- C₁₀H₁₄O₄Pt [P1̄]: r2SCAN+D3(BJ)-ATM+SOC (remark: doubtful) directionally averaged hole effective mass (harmonic mean) 2.878 m₀
- Sr2SnH8 [C2/m]: GGA-PBEsol (remark: doubtful) directionally averaged hole effective mass (harmonic mean) 3.353 m₀